First-principles data

compound & symmetry & case & method & calculated band gap [eV] \\
\hline
(100)-oriented IrSnSe surface & P2$_1$/c & 11.8 Å slab & HSE06 & 0.51 \\
Fe2TlS2 & I4/mmm & (100) surface, 5.4 Å film & PBEsol+DMFT & 0.00 \\
(100)-oriented AuAg$_4$In surface & Cmmm & 6.1 Å slab & HSE06 & 0.00 \\
Zr2SSeTe2 & Pm & sheet, 1 layer & rVV10 & 0.00 \\